Simulation summary

Within PBE+D3(BJ), IrPtO4 in P-3m1 is found to have a frequency of the lowest Γ-point optical mode (negative values denote imaginary frequencies) of 29.61 1/cm. Ge2SnTiO6 in P4/mmm, tetragonal was studied in HSE06, where its calculated bandgap energy equals 2.8 eV. Within HSE06@PBE, HgCs2Te2 in Pbam, orthorhombic (at the lattice parameters of Cs2HgSe2) is found to have a calculated bandgap energy of 2.5 eV. Ga2InP3 in Cm, monoclinic (uniaxial strain ∥ [100]: +1.5%) was studied in PBEsol, where its lattice constant a equals 14.83 angstrom, its unit cell dimension b equals 3.922 angstrom, its c-axis length equals 9.400 angstrom, its ρ equals 4.384 g/cm³, its mean distance to the closest neighbouring atom equals 2.387 angstrom and its minimum distance from Ga to its nearest neighbors equals 2.346 angstrom. AlInN2 in P3m1, trigonal was studied in r2SCAN, where its ρ equals 5.450 g/cm³, its mean distance to the closest neighbouring atom equals 1.951 angstrom, its lattice constant a equals 3.309 angstrom, its c-axis length equals 5.457 angstrom and its average of the 4 shortest interatomic distances from the N site equals 2.037 angstrom. Ga4TeSeS2 in P3m1, trigonal was studied in PBE+D3(BJ), where its C13 equals 10.66 GPa, its C33 equals 37.91 GPa and its C44 equals 10.23 GPa. Within HSEsol, TiHfS4 in I-4m2, tetragonal (biaxially strained by +0.5% in the (100) plane) is found to have a calculated bandgap energy of 0.5 eV. Bi3Te2S in P-3m1, trigonal was studied in PBE+D4, where its formation energy equals -0.2 eV atom⁻¹. Within PET-OMAD-S+D3(BJ) (machine-learned potential), MgBaS2 in R-3m, rhombohedral is found to have a K_0 of 62 GPa. Within LAK, NiAs-type MoN in P63/mmc is found to have a DOS within ~0.2 eV of E_F of 0.462 states/eV per atom and a mean carrier speed at the Fermi energy of 7.046 10⁵ m/s. VWO4 in Cmmm, orthorhombic (ferromagnetically ordered) was studied in PBE, where its formation energy equals -2.1 eV atom⁻¹. wurtzite gallium mononitride (biaxially strained by +1.6% in the (10-10) plane) was studied in PBE, where its E(ε) − E(0) equals 6.454 meV atom⁻¹ and its mean in-plane normal stress in the tension-positive convention equals 5.510 GPa. Within LDA, Fe3NiO4 in Pmmm (+2% biaxial strain in the (001) plane) (remark: doubtful) is found to have a DOS within ~0.2 eV of E_F of 0.833 states/eV per atom and a degree of spin polarisation around E_F of -61.50 %. Cr2CN in P4/mmm, tetragonal (P = 8 GPa) was studied in r2SCAN, where its net magnetic moment μ equals 1.1 μB per atom. AlGaIn2S6 in P-6m2, hexagonal (P = 0.5 GPa) was studied in PBE, where its calculated bandgap energy equals 0.4 eV. Within PBE+D3, a 2D sheet of SbInSe2Te (both in-plane lattice constants changed by +1%) (remark: without LO-TO splitting) is found to have a highest Γ-point phonon frequency of 186 1/cm.